First-principles data

r2SCAN+rVV10 gives KNaAl2S4 (P21) a formation energy of -1.44 eV/atom.

DFT-r2SCAN predicts that U10C2S3 (P-3m1) has a formation energy of -0.75 eV/atom.

DFT-r2SCAN gives monoclinic AuCoTe4 (P2/m) a density of 8.07 g/cm³, an energy above competing phases of -2 meV/atom, a cohesive energy of 3.00 eV/atom and a states at Fermi level of 0.20 per eV per atom.

DFT-r2SCAN gives Cu2OF2 (Fddd) a computed least direct gap of 1.47 eV.